## Ba2 Bi2 Sn1(100) surface in P4/mbm, No. 127, 12.6 Å slab
DFT-LDA results
remark: doubtful: it includes the strain energy of another functional's geometry
E_surf: 0.56 J/m²

## Ca1 Sb1 Sr1(100) surface in I4/mmm, No. 139, 7.2 Å slab
DFT (PBEsol) results
E_surf: 0.71 J/m²

## Mo1 Pd12(001) surface in Im-3, No. 204, 11.0 Å slab
HSE06 hybrid DFT results
remark: doubtful: it includes the strain energy of another functional's geometry
E_surf: 1.62 J/m²

## BaAg2Al in P63/mmc, (10-10) surface, 4.0 Å film
HSE03+SOC results
remark: doubtful: it includes the strain energy of another functional's geometry
E_surf: 0.81 J/m²